Simulation summary

| Crystal | Theory | Remark | Energy change of the surface reaction, each species adsorbed on its own [eV] |
|---|---|---|---|
| the reaction C2H4* → CH2CH* + H* on Ru(0001) | rev-vdW-DF2 | not checked against measurements | -0.31 |